Calculated properties

We ran PBEsol+D3 on LiH3SO (C2/m) and found that its CBM effective mass is 0.51 m₀.
When VNi₅ (C2/m) is calculated with PBEsol (remark: without LO-TO splitting), the highest optical phonon frequency at Γ is 285 cm-1.